Computed values

When a Nb dopant on a Si site in 4H-carborundum (site 2a, first coordination shell 4 × C, average site–C distance 1.88 Å) is calculated with r2SCAN with HSE06 band edges, the upper limit of the stable charge-state range is 1 e and the minimum stable charge state is -1 e.

We ran DFT (r2SCAN) on V on W's site at the top of the slip by 1/2[1-11] on (110) in W [Im-3m] and found that its net atomic charge of V from Bader analysis, site nearest the fault plane is 0.82 e, its distance between vanadium and its closest atom, for V on the site nearest the fault plane is 2.709 angstrom, its net atomic charge of V from Bader analysis, far from the fault is 0.86 e, its distance between V and its closest neighboring atom, far from the fault is 2.724 angstrom and its relaxation volume far from the fault is -2.5 Å³.

When 4L MoSe2 (AbA/BcB/AbA/BcB) (stacking order: bottom → top, anions: uppercase) is calculated with rev-vdW-DF2 (remark: not checked against measurements), the lattice const. (fixed to the 1L value) is 3.294 angstrom, the binding energy per interface between layers is 22.60 meV/Å², the ΔV (top vacuum − bottom vacuum) is -54.9 mV and the 2D electric polarization along the upward surface normal is -0.486 pC/m.

We ran DFT (PBEsol) on P21/c HfO2 with 6.25% Y on the cation sublattice, 1.56% compensating vacancies on the O sublattice and sequential dopant filling of adjacent (010) cation planes (indexed in the polar cell) (fully relaxed Hf30Y2O63 supercell) and found that its shortest pseudocubic lattice parameter is 5.120 angstrom, its pseudocubic lattice parameter bpc, with apc ≤ bpc ≤ cpc is 5.188 angstrom and its longest pseudocubic lattice parameter is 5.288 angstrom.